First-principles data

compound & case & functional & remark & result \\
\hline
O vacancy decorated with 2 H atoms near the amorphous SiO₂/amorphous InGaZnO₄ interface & 6.3 Å into the amorphous InGaZnO4 from interface 2 & r²SCAN & one site in one model; one charge is only metastable; the glass itself may hold the carrier; the passivant doesn't stay bonded at the defect; includes a wider rearrangement of the stack; an unsure charge correction; its depth differs with its charge; the same calculation in HSE06 missed its lab check & Fermi level above the amorphous InGaZnO₄ VBM at which charge states +4 and +2 have equal formation energy 1.84 eV \\
nitrogen on the oxygen site near the interface of a-Al₂O₃ on a-InGaZnO₄ & 6.5 Å into the amorphous InGaZnO4 from interface 1 & TASK & one site in one model; one charge is only metastable; the glass itself may hold the carrier; includes a wider rearrangement of the stack; a lower state of another sort isn't counted; an unsure charge correction; its depth differs with its charge; the same calculation in HSE06 missed its lab check & Fermi level above the amorphous InGaZnO₄ VBM at which charge states +6 and +5 have equal formation energy -0.72 eV \\